DFT results

rev-vdW-DF2 gives the band of the O-H stretch of weakly hydrogen-bonded OH bonded to Si (the higher in wavenumber of 2 such; one mode per cell) at the reacting site after the step O-MoOCl3* + NH3 → O-MoOCl2(NH2)* + HCl (earlier: MoOCl4 binds at O-H and loses Cl as HCl) on (101) surface of α-cristobalite SiO2 with 4.9 Q³ silanols/nm² (cell area 1.6 nm²) (remark: the product may have lower forms) a mean length of the stretching bonds of 0.975 Å.